DFT results

Formula & System & Functional & Remark & Result \\
\hline
pristine (111) facet of Cu & ordered monolayer of the carboxylic acid C5H10O2 (R-COOH → RCOO* + ½ H2, R = butyl) & r2SCAN+rVV10 on rev-vdW-DF2 geometries & this kind of calculation missed its lab check & surface coverage that minimizes the energy per molecule (out of 3.64, 4.55 and 5.21) 3.64 molecules/nm² \\
hydroxylated α-Al$_{2}$O$_{3}$(0001) termination with 15.3 μ-OH/nm² & surface O atom (bonded to H and 2 Al, and to Sn of the adsorbate; donating 2 H bonds to O; 0.1 Å above the adsorbate-free surface's top heavy atom) beside reacted SnF4 (split into F3HOSn (with OH from the slab, on O) and F (on Al)), coverage 0.73 per nm² & r2SCAN on r2SCAN+rVV10 geometries & other products may be lower & Bader atomic charge q(O) in the electronic ground state -1.43 e; Bader charge on O in the core-hole state, including the charge of the hole -1.09 e \\